rev-vdW-DF2 predicts that dissociation of adsorbed cyclo[C(CH3)(SiI3)CHCHCHCH] into adsorbed cyclo[C(CH3)(SiI2)CHCHCHCH] and adsorbed I on the Si-terminated ZrSi2(021) slab (axis convention c < a < b) has a Si-I bond length in the transition state (breaking bond) of 3.06 Å, a magnitude of the imaginary vibrational wavenumber at the saddle point, slab kept rigid of 24 cm⁻¹, a total net Bader charge of the adsorbed species in the TS geometry of -1.65 e and a ΔE_ZPE‡ for the forward reaction of -0.06 eV.